{"formula": "α-quartz SiO2", "sg": "P3221", "case": "S on O's site next to Sn on Si's site, net spin 0 μB at charge +2 and 1 μB at charge +1, in a metastable form at charge +2", "xc": "HSE06", "remark": "it has rearranged away from the named sites; one charge is never the lowest (negative U); one vibration describes it poorly; such values missed their lab check", "ħω_eff, charge state q = +2, along the +2/+1 configuration coordinate [meV]": 27, "Huang–Rhys factor on the q = +1 potential energy surface, starting from the q = +2 structure": 170, "ħω_eff, charge state q = +1, along the +2/+1 configuration coordinate [meV]": 19, "free-to-bound emission linewidth at 0 K (electron capture in charge state +2) [eV]": 0.50}
{"formula": "cubic Ir", "sg": "Fm-3m, cubic", "case": "cleavage through a sheet of Pd on Ir sites in the (111) plane, Pd areal density 3.91 nm⁻², i.e. 1 per 4 in-plane primitive cells, uncharged cell, interlayer spacing 2.22 Å at the cut", "xc": "r2SCAN", "cohesive stress at a rigid separation of 0.25 Å [GPa]": 33.8, "cohesive stress at a rigid separation of 0.45 Å [GPa]": 39.0, "cohesive stress at a rigid separation of 0.65 Å [GPa]": 35.9, "cohesive stress at a rigid separation of 0.9 Å [GPa]": 28.4, "cohesive stress at a rigid separation of 1.4 Å [GPa]": 14.5, "cohesive stress at a rigid separation of 2.2 Å [GPa]": 4.25}
{"formula": "dissociation of adsorbed SiCl2CH2CHCH2 into adsorbed SiClCH2CHCH2 and Cl on the Co/Si-terminated CoSi2(110) surface", "xc": "RPBE//rev-vdW-DF2", "forward barrier Ea,fwd, referenced to the adsorbed reactant [eV]": 0.17}
{"formula": "monoclinic (P21/c) HfO2 with Ba on 6.25% of the cation sites and compensating vacancies on 3.12% of the O sites", "case": "clamped to the polar phase's (111) plane at 0% biaxial strain, in its own lowest orientation, one quasi-random Hf30Ba2O62 cell", "xc": "r2SCAN", "remark": "not checked against measurements; the monoclinic phase is strongly distorted", "total energy relative to the ferroelectric orthorhombic (Pca2_1) film [meV per formula unit]": 5.2}
{"formula": "amorphous-state HfF4", "case": "ligand transfer F* + SOCl2 → Cl* + SOFCl, which hands Cl to a top Hf atom (originally bonded to 6 F), A = 1.39 nm² per surface cell", "xc": "ωB97M-V//r2SCAN+rVV10", "remark": "not checked against measurements; one site of one small amorphous model", "binding energy of the reactant on the surface before reaction (negative if bound) [eV]": -1.06, "energy change of reaction, separated reactants to products after desorption [eV]": 0.02, "final-state energy before desorption, relative to the separated reactants [eV]": -0.42, "desorption energy of the volatile product [eV]": 0.43}
{"formula": "monolayer of HfSe2 atop a polar Al2Se3 monolayer isostructural with α-In2Se3", "case": "1×1/1×1 stack, matching strain applied to the polar layer, its polarization P switched away → toward HfSe2", "xc": "rev-vdW-DF2", "remark": "not checked against measurements; rough, as the gap is nearly or fully closed; sensitive to the choice of valence shells", "area-normalized energy change [meV/Å^2]": 0.32}
{"formula": "clean Si(001)-(2×1) surface", "case": "band of the rock of GeH2 bonded to two Ge (mixed with the rock of GeH2 bonded to Ge; one mode per cell) at the reacting site after the step Ge2H6(g) → Ge2H5* + H* (at neighbouring atoms of two dimers in one row (bare Si and bare Ge)), A_cell = 2.4 nm²", "xc": "rev-vdW-DF2", "remark": "the product may have lower forms; less sure, as it couples to atoms that were held", "vibrational frequency in the harmonic approximation [cm^-1]": 315}
{"formula": "the reaction N2H4* → NH2NH* + H* on Ru(0001) precovered with 2.9 PF3 per nm²", "case": "1.02 nm² cell", "xc": "harmonic transition-state theory on optB88-vdW//rev-vdW-DF2", "remark": "the same calculation in rev-vdW-DF2 missed its lab check on clean surfaces' barriers; any barrier to entering the layer is left out", "base-10 logarithm of the reaction probability per incident gas molecule at 300 °C, if not blocked by the layer": 0.0}
{"formula": "Zn2SnO4 (P4122) doped to 1.5×10²¹ cm⁻³ with Ce on the Zn sublattice (6.25% of sites)", "case": "periodic supercell, dopant charge state q = 0, site next to 4 O, undoped r2SCAN cell parameters, site point group 2, SOC not included", "xc": "r2SCAN", "remark": "the same calculation in HSE06 missed its lab check", "EF − E_VBM [eV]": 3.464, "absorption-edge blueshift [eV]": 1.452, "m*_opt (electrons) [mₑ]": 0.483, "bare plasma energy [eV]": 2.10}
{"formula": "tetragonal SrTiO3", "sg": "I4/mcm", "case": "Mo on Ti's site, charge 0, spin 1, about C4h symmetry, nucleus: O with 2 Ti at 1.92 to 1.98 Å and 3 Sr at 2.75 to 2.77 Å, 4.37 Å from the atom with the most spin, mean of 8 alike", "xc": "r2SCAN on HSE06 geometries", "remark": "some of the distortion may be the host's own; in a test radical the isotropic part was over 25% off the all-electron value", "¹⁷O hyperfine coupling (Axx + Ayy + Azz)/3 [MHz]": -0.13, "¹⁷O anisotropic hfi parameter (A∥ − a)/2 [MHz]": -0.17}
{"formula": "Co(CH2CHCH2)(CO)3 adsorbed on the CH2CHCH2-precovered (2.6 nm⁻²), Co/Si-terminated CoSi(100) surface", "case": "lateral cell area: 1.56 nm²", "xc": "rev-vdW-DF2", "longest C-C bond length in the adsorbate [angstrom]": 1.46, "d_max(C-O) within the adsorbate [angstrom]": 1.28}
{"formula": "a regular O atom near the interface of amorphous SiO2 on rutile SnO2(101)", "case": "5.8 Å into the amorphous SiO2 from interface 1, total charge +1, reaction: O-H → H on another O, sought towards the channel's middle", "xc": "HSE06 + transition-state theory with a kT/h prefactor", "remark": "one path at one site in one model; not checked against measurements", "log10 kf (kf in s⁻¹, ZPE-corrected) at 125 °C": 7.6, "log10 kf (kf in s⁻¹, ZPE-corrected) at 400 °C": 10.0, "log10(k_reverse [s⁻¹]) at 125 °C, incl. ZPE": 1.2, "log10(k_reverse [s⁻¹]) at 400 °C, incl. ZPE": 6.2}
{"formula": "reaction of adsorbed RhCl3 with adsorbed Zn to give adsorbed RhCl2 and adsorbed ZnCl on Rh(111) pre-covered with 15.9 Zn atoms per nm²", "case": "lateral cell area: 1.01 nm²", "xc": "RPBE//rev-vdW-DF2", "remark": "only an estimate, as no saddle converged; a reactant or product has no intact minimum; it binds differently on the clean surface", "difference in gas-referenced transition-state energy between the covered and clean surfaces (covered − clean) [eV]": 3.42}
{"formula": "corundum (Al2O3)", "case": "defect pair of an Al-site vacancy and Zn at the Al position, ground-state configuration in each charge state", "xc": "r2SCAN", "remark": "the pair may not be bound; the supercell may bias an open shell's anisotropy; not checked against measurements", "algebraically smallest eigenvalue of Pij, the elastic dipole tensor, in the -3 charge state with EF at the valence-band edge (positive if the crystal expands) [eV]": 6.3, "intermediate principal double-force moment of the defect (elastic dipole, positive = expansive), charge -3, Fermi level at the top of the valence band [eV]": 21.9, "elastic dipole tensor, max. principal value (q = -3, EF at VBM, > 0 for expansion) [eV]": 25.0}
{"formula": "wurtzite BeO", "sg": "P63mc", "case": "B on Be's site, net spin 1 μB at charge -2 and 0 μB at charge -3, in a metastable form at charge -2", "xc": "HSE06", "remark": "one charge is never the lowest (negative U); one vibration describes it poorly; such barriers missed their lab check, and real ones can be far lower", "classical barrier to electron trapping by the defect in charge state -2, from configuration-coordinate curves [eV]": 0.41, "electron capture barrier from Marcus theory (initial charge state -2) [eV]": 0.06}
{"formula": "hydroxyl-covered monoclinic ZrO2(001) with a bridging OH density of 7.5 × 10¹⁴ cm⁻²", "case": "Al atom (in AlCl2; bonded to 2 Cl, and to 3 O of the surface) of the adsorbed product of the step O-H* + AlCl3 → O-AlCl2* + HCl, adsorbed at a surface density of 0.93 × 10¹⁴ per cm²", "xc": "HSE06 ΔSCF on r2SCAN+rVV10 geometries", "remark": "its lab check passed, but had no case like this; its calibration, in a metal, may not carry over; the product may have lower forms", "Al 2p3/2 core-level binding energy (CLBE, from the surface's pre-adsorption vacuum level, aligned to one measured peak) [eV]": 79.16}